Simulation summary

Crystal	Symmetry	System	Theory	Remark	Result
InN$_3$ScY	#164	P-3m1 order with 33% unlike pairs	PET-OMAD-S (machine-learned potential)	-	G$_{VRH}$ 100.3 GPa; isotropic Young's modulus in the Voigt–Reuss–Hill (VRH) scheme 252.5 GPa; highest Γ-point phonon frequency of the simulation cell 602.1 cm-1; energy relative to the P3m1 ordering 0.149 meV atom⁻¹
CoRh	#166	+3.6% biaxial strain in the (11-20) plane	DFT-PBE	-	ε$_⊥$ (normal to the (11$\bar{2}$0) plane) -1.884 %
yttrium orthoscandate	#167	-	DFT-PBEsol	-	volume 12.3 Å³ per atom
magnesium sulphide	#186	-0.75% biaxial strain in the (11-20) plane	PET-MAD-S 1.6+D3(BJ) (machine-learned potential)	-	strain energy per atom 0.704 meV atom⁻¹; mean in-plane stress (negative in compression) -0.640 GPa
CrN$_4$Zr$_3$	#12	at 10 GPa	SevenNet-l3i5 (machine-learned potential)	-	volume 11.4 Å³ per atom
CdIn$_2$Se$_2$Te$_2$	#5	-1.5% uniaxial strain along [100]	PBEsol+D3(BJ)	-	volume 30.0 Å³ per atom
NaCl-type hafnium monocarbide	-	+1.5% biaxial strain in the (110) plane	DFT-r2SCAN	-	density of states within about 0.2 eV of the Fermi energy 0.120 states/eV per atom; strain energy per atom 9.315 meV atom⁻¹; mean in-plane stress (negative in compression) 8.148 GPa
AlAs$_3$In$_3$Sb	#160	-	MACE-MPA-0 (machine-learned potential)	-	formation energy per atom -0.24 eV atom⁻¹
B2 CoGa	Pm-3m	-	AM05	-	density of states within about 0.2 eV of the Fermi energy 0.612 states/eV per atom; ⟨v$_F$⟩ 2.753 10⁵ m/s
Fe2CoNiB2	Fmm2	+2.25% biaxial strain in the (001) plane, other dimensions held	DFT (LDA)	-	average distance from each atom to its closest neighbor 2.115 Å; shortest Fe–X distance (X in the first shell) 2.130 Å; maximum first-shell Fe–neighbour separation r$_{max}$ 2.682 Å
B2 AgLi	-	-	PW91	doubtful	⟨v$_F$⟩ 8.984 10⁵ m/s
Cl$_6$CsRbZr	#216	-	DFT-r2SCAN	doubtful	hole effective mass (harmonic mean over directions) 2.167 mₑ